rhombohedral Ga2Al2N3P (R3m, no. 160), Sc(Al) (3-fold site), sublattice concentration 1/8 / r2SCAN / D(E) averaged from about 0.4 eV below to about 0.4 eV above EF 0.079 states/eV per atom
orthorhombic hafnium titanium silicide (HfTiSi4) (Pmma, no. 51) / r2SCAN / D(E) averaged from about 0.4 eV below to about 0.4 eV above EF 0.250 states/eV per atom
hexagonal CaZnOS(11-20) (P6_3mc, no. 186), 3.7 Å slab / HSE06 / average nearest-neighbor distance 2.012 angstrom / slab thickness d between the centres of the outermost atoms 2.178 angstrom / min. internuclear distance 1.822 angstrom
rhombohedral CdCN2 (R-3m, no. 166), Fe(Cd), sublattice concentration 1/13 / LDA / total spin moment ms of the cell 4 Bohr magnetons / maximum local spin moment 3.435 Bohr magnetons
LaMo2Si2C (P4/mmm), Sn substituting for Si, 1 in 8 / PBEsol / D(E) averaged from about 0.4 eV below to about 0.4 eV above EF 0.525 states/eV per atom
tetragonal potassium gold carbide (KAuC2) (P4/mmm, no. 123) / LDA / atomic volume 21.3 Å^3/atom
tetragonal zirconium silicide (Zr2Si) (I4/mcm, no. 140), Pb(Si), sublattice concentration 1/8 / PBEsol / D(E) averaged from about 0.4 eV below to about 0.4 eV above EF 0.614 states/eV per atom
tetragonal Mg2GeSiAs4 (I-4, no. 82) / r2SCAN / bulk elastic modulus 63 GPa